* Pb$_{4}$H$_{6}$Cl$_{10}$Si$_{4}$ in P$\bar{1}$: rVV10 frequency of the lowest Γ-point optical mode (negative values denote imaginary frequencies) 21.16 cm^-1
* LaCuGe (lanthanum copper germanide) in P$\bar{6}$m2, -0.75% biaxial strain in the (0001) plane: r2SCAN frequency of the lowest Γ-point optical mode (negative values denote imaginary frequencies) 105.0 cm^-1
* intermetallic Ni$_{3}$Ag$_{2}$PtCu$_{9}$ in Cm: EAM (force field) frequency of the lowest Γ-point optical mode (negative values denote imaginary frequencies) 47.95 cm^-1
* intermetallic Y$_{3}$Tl in Pm$\bar{3}$m: r2SCAN frequency of the lowest Γ-point optical mode (negative values denote imaginary frequencies) 81.76 cm^-1
* AgGaGeSe4 in I-4: r2SCAN frequency of the lowest Γ-point optical mode (negative values denote imaginary frequencies) 47.89 cm^-1
* UAsTe in P4/nmm, +4.5% biaxial strain in the (001) plane, other dimensions held: MACE-MPA-0 (machine-learned potential) frequency of the lowest Γ-point optical mode (negative values denote imaginary frequencies) 51.56 cm^-1
* Sr2Zn3Ga4Pb in P-4m2: PET-MAD-S 1.6 (machine-learned potential) frequency of the lowest Γ-point optical mode (negative values denote imaginary frequencies) 19.04 cm^-1
* C$_{4}$H$_{8}$N$_{2}$OS in P2$_{1}$/c, at 4 GPa: HSE06+D3(BJ) frequency of the lowest Γ-point optical mode (negative values denote imaginary frequencies) 67.57 cm^-1